Formula & Symmetry & Case & Theory & Remark & Electron effective mass m* [mₑ] \\
\hline
tetragonal SrZrO$_{2}$I$_{2}$ & P4mm, #99 & - & PBE & - & 0.72 \\
InGaAl8As10 & Cm & - & PBE & - & 0.09 \\
trigonal Ge$_{2}$Y$_{2}$Te$_{5}$ & P$\bar{3}$m1, #164 & - & LDA & - & 1.04 \\
Zn3In2Si3N8 & Pm & -1% uniaxial strain along [100] & LDA & - & 0.26 \\
gamma-P$_{3}$N$_{5}$ & - & +2.4% equibiaxial strain in (001) & revTPSS & - & 0.73 \\
TlYGe2N4 & I-4 & - & PBEsol & - & 0.54 \\
Y2ScInN4 & R-3m & - & WC & - & 0.40 \\
rhombohedral ordered RuGe$_{0.125}$Si$_{0.875}$ & R3, #146 & - & vdW-DF-cx & doubtful: the gap is so narrow that the bands may be inverted & 1.33 \\
LaYAl2O6 & R32 & +2.4% uniaxial strain along [11-20] & r²SCAN & doubtful: the cells may differ in a second way, such as a distortion that only some of them made, so their differences needn't come from the stated change & 1.03 \\
rhombohedral AlInO$_{3}$ & R$\bar{3}$c, #167 & - & PBEsol & - & 0.28 \\
trigonal ordered W$_{0.5}$Mo$_{0.5}$Te$_{2}$ & P$\bar{3}$m1, #164 & -1% equibiaxial strain in (0001) & rev-vdW-DF2 & - & 0.45 \\
cubic CsPbCl$_{3}$ & - & - & optB88-vdW & - & 0.27 \\
ordered Bi$_{2}$S$_{1.5}$Te$_{1.5}$ & - & two-dimensional structure & LDA & - & 0.11 \\
monoclinic ordered Sc$_{0.25}$Ga$_{0.25}$Al$_{0.5}$N & Cm, #8 & uniaxial [010] strain of -1.5% & PBEsol & - & 0.29 \\
tetragonal Ba$_{2}$PbWO$_{6}$ & I4/m, #87 & with the lattice vectors of Ba$_{2}$CaWO$_{6}$ & PBEsol & - & 0.61 \\
monoclinic CdZn$_{2}$SeTe$_{2}$ & Cm, #8 & - & r²SCAN & - & 0.11 \\